Calculated properties

According to HSE06 ΔSCF on r2SCAN geometries, an O atom (of a hydroxyl; neighbours Ga at 1.93 Å (which has 4 O), In at 2.36 Å (6 O), Zn at 2.44 Å (5 O); H at 0.967 Å; 0.97 Å from the defect) at interstitial H (charge +1; as a hydroxyl; nearest metals Ga at 2.5 Å, Zn at 2.7 Å, In at 2.9 Å, Ga at 3.0 Å and In at 3.0 Å) in low-density a-InGaZnO₄ (ρ = 5.24 g/cm³) (remark: a learned potential made the glass; without the cell's charged background, about 0.2 eV higher per unit of positive charge) has an O 1s chemical shift in binding energy, referenced to the average of all O sites in the defect-free film of 2.05 eV.

According to r2SCAN+rVV10, the reaction O-GaMe2* → O-Ga(CH2)* + CH4 (hydrogen transfer between ligands; following O-H* + GaMe3 → O-GaMe2* + CH4; the grafted Ga is bonded to one O and one OH of the surface) on hydroxylated (101) surface of α-cristobalite SiO₂, 4.9 OH nm⁻², all single silanols (1.63 nm² cell) has a zero-point correction to the activation barrier of -0.19 eV.

At the r2SCAN on r2SCAN+rVV10 geometries level, an isolated slab with 5 metal-atom layers built from bulk P21/c HfO₂ in the (-111) orientation (with 1 NH3 taken up on each face per 44 Å² cell) (remark: not checked against measurements) shows a surface formation energy (mean of both faces, relative to the crystal and free NH3 at 0 K) of 0.81 J/m^2, an E_form from bulk monoclinic P21/c and free molecular NH₃ at 0 K of 219.8 meV per cation and an E_ads per NH₃ on the clean slab (negative if exothermic) of -1.235 eV.

At the r2SCAN ΔSCF on r2SCAN+rVV10 geometries level, a C atom (in CH3; bonded to 3 H, and to 3 Mo of the surface) of reacted GaMe3 (split into C2H6Ga (on O) and CH3 (on Mo)) on Mo(110)-(2×1)-O (θ = 1/2, 3-fold hollow sites) (coverage 0.89 per nm²) (remark: its lab check passed, but had no case like this; other products may be lower) shows a binding energy of the C 1s photoemission line (zero at the Fermi level, calibrated using one measured line) of 283.76 eV.